{"compound": "amorphous HfO2 with 6.7 OH per nm²", "system": "band of the antisymmetric Hf-O stretch of O bonded to two Hf (mixed with the bend of OH bonded to two Hf; one mode per cell) at the reacting site after the step O-H* + HfCl4 → O-HfCl3* + HCl, 1.2 nm² cell", "method": "r2SCAN+rVV10", "remark": "one small patch, and a learned potential made the glass; the product may have lower forms", "mean length of the stretching bonds [Å]": 1.906, "Cartesian force constant between the bond's two atoms (along the bond) [eV/Å²]": 23.8, "share of the named motion in the band [%]": 59}
{"compound": "amorphous SiO₂ surface model (OH coverage = 4.1 nm⁻²)", "system": "band of the antisymmetric C-H stretch of CH3 bonded to O (6 modes per cell) at the reacting site before the step O-H* + O-Hf(OMe)3* → (O)2Hf(OMe)2* + MeOH (earlier: Hf(OMe)4 monomer binds at O-H and loses OMe as MeOH), cell area 1.5 nm²", "method": "r2SCAN+rVV10", "remark": "one small patch, and a learned potential made the glass", "mean length of the stretching bonds [Å]": 1.095, "Cartesian force constant between the bond's two atoms (along the bond) [eV/Å²]": 29.0}